ZnNiPdO4 (space group Imma) by r2SCAN+U → effective mass of holes in the a direction 0.82 mₑ, hole effective mass along b 9.2 mₑ
triclinic CsPuH2Br8 (space group P-1, no. 2) by r2SCAN+rVV10 → mh* (21° from b*) 4.4 mₑ, effective mass of holes at an angle of 19° to [110] 5.8 mₑ, hole effective mass at 14° from the normal to the ab plane 13 mₑ
PuTiO3Cl (space group C2/m) by r2SCAN → hole effective mass along b 16 mₑ
monoclinic SbP3Se9 (space group Cc, no. 9) by r2SCAN+rVV10 → hole mass 10° off the c-axis 1.7 mₑ, hole effective mass along b 2.4 mₑ, mh at 10° to the (100) plane normal 3.2 mₑ
C11H19NO6 (space group P-1) by r2SCAN+rVV10 → effective mass of holes at an angle of 16° to [011] 3.3 mₑ, effective mass of holes at an angle of 9° to [01−1] 7.5 mₑ
orthorhombic ordered Cs0.25Na0.75I (space group Cmmm, no. 65) by r2SCAN+rVV10 → effective mass of holes in the a direction 1.0 mₑ, mh* along c 3.0 mₑ, hole effective mass along b 5.4 mₑ
rhombohedral RbIn2PuI6 (space group R3, no. 146) by r2SCAN+rVV10 → valence-band hole effective mass within the ab plane 0.81 mₑ, mh* along c 1.2 mₑ
BaF2 (space group P-62m) by r2SCAN → valence-band hole effective mass within the ab plane 6.9 mₑ, mh* along c 4.0 mₑ
triclinic C17H15IO2S (space group P-1, no. 2) by r2SCAN+rVV10 → hole effective mass at 7° from the normal to the ab plane 3.1 mₑ, mh at 3° to [100] 4.2 mₑ, mh* (6° from b*) 34 mₑ
Ca5Mn8O13 (space group R3m) by r2SCAN+U → valence-band hole effective mass within the ab plane 2.2 mₑ
monoclinic double perovskite La2MgHfO6 by r2SCAN → hole effective mass at 12° from the normal to the ab plane 2.6 mₑ, hole effective mass along b 2.8 mₑ, mh at 12° to [100] 6.2 mₑ
TbSb3S6 (space group P21/m) by r2SCAN+rVV10 → hole effective mass along b 0.76 mₑ, effective mass of holes at an angle of 13° to [10−1] 1.2 mₑ, effective mass of holes at an angle of 12° to [101] 1.6 mₑ
monoclinic BaP2 (space group P21/c, no. 14) by r2SCAN+rVV10 → mh at 12° to [100] 0.76 mₑ, hole effective mass along b 1.0 mₑ, hole effective mass at 12° from the normal to the ab plane 1.1 mₑ
monoclinic P2Se (space group Cm, no. 8) by r2SCAN+rVV10 → hole effective mass perpendicular to the bc plane 0.36 mₑ, hole effective mass along b 1.3 mₑ, mh* along c 2.6 mₑ
monoclinic NaOsBr6 (space group C2/c, no. 15) by r2SCAN+rVV10 → mh at 4° to [100] 1.7 mₑ, hole effective mass along b 2.4 mₑ, hole effective mass at 4° from the normal to the ab plane 8.7 mₑ
monoclinic Sr2InTaO6 (space group C2/m, no. 12) by r2SCAN → hole mass 2° off the c-axis 1.9 mₑ, hole effective mass along b 2.1 mₑ, mh at 2° to the (100) plane normal 5.5 mₑ